Computed values

non-crystalline InGaZnO4 formed by cooling at 270 kelvin per picosecond, In atom (bonded to 6 O at 2.08 to 2.31 Å), defect-free, quenched sample 8
functional: LAK on r²SCAN geometries
remark: such values missed their lab check, which had only other elements; a learned potential made the glass
QCC C_Q for In-115: -133 MHz

amorphous In-Ga-Zn oxide (In:Ga:Zn = 2:1:1), In atom (bonded to 5 O; 3.95 Å from the defect) at interstitial H (charge -1; as H on metal; nearest metals Zn at 1.6 Å, In at 2.0 Å, In at 2.4 Å, Zn at 2.8 Å and Ga at 3.7 Å)
functional: LAK on r²SCAN geometries
remark: such values missed their lab check, which had only other elements; a learned potential made the glass; usually not the lowest form at this charge; includes a lasting rearrangement of the glass; the sign means little, as η is near 1
QCC C_Q for In-115: 163 MHz